DFT results

Crystal & Space group & Case & Method & Remark & Result \\
\hline
PtTa & No. 63 & - & optB88-vdW & doubtful: it includes the strain energy of another functional's geometry & ΔH_f -0.5 eV/atom \\
LaScO3 (lanthanum scandium oxide) & No. 187 & - & PBEsol & - & m_h* (harmonic average over directions) 1.485 m₀; Hill-averaged shear modulus G_H 37.06 GPa; E_VRH 100.5 GPa; elastic constant C11 157.2 GPa; elastic constant C12 104.0 GPa \\
GaClBrI & P21/m & - & PET-MAD-S 1.6+D3(BJ) (machine-learned potential) & - & frequency of the lowest Γ-point optical mode (negative values denote imaginary frequencies) 28.59 cm⁻¹ \\
HfSeTe & No. 156 & at 3 GPa & r2SCAN+D3(BJ) & - & volume 26 Å3/atom \\
AlCoNi2 & No. 166 & - & HSE06 & - & ΔH_f -0.2 eV/atom \\
PbHg4S3Se2 & C2/m & - & PBEsol & - & volume 22 Å3/atom \\
SnTl2Se2O8 & R-3m & - & TM & - & ΔH_f -0.9 eV/atom \\
PtW5 & No. 65 & - & BEEF-vdW & - & DOS near E_F (about ±0.2 eV) 0.907 states/eV per atom \\
O6PbRuTe & No. 149 & +2% biaxial strain in the (0001) plane, other dimensions held & SOGGA & - & computed bandgap 0.0 eV \\
Li2SnO3 (lithium metastannate) & No. 65 & +1.2% uniaxial strain along [100] & DSH & - & computed lowest direct bandgap 5.979 eV \\
Al5AsSb4 & No. 82 & - & PBEsol & - & long-wavelength refractive index n_∞ averaged over polarisation directions 3.413 \\
Mn2CoGe & F-43m & - & HSE06 & doubtful: the run may have ended in a false, metastable or unconverged electronic or spin state; without LO-TO splitting & top zone-centre optical mode 268 cm⁻¹ \\
P4Pb4Ru & No. 1 & - & SOGGA11 & - & volume 24 Å3/atom \\
Cd2MgTe4Zn & No. 160 & - & PBEsol & - & θ_D^el 175.4 K \\
LiN2Ta & No. 122 & on the lattice of LiVN2 & HSE06 & - & computed lowest direct bandgap 3.678 eV \\
Mg2O5Zn3 & No. 119 & - & OFR2 & - & m_h* (harmonic average over directions) 0.923 m₀ \\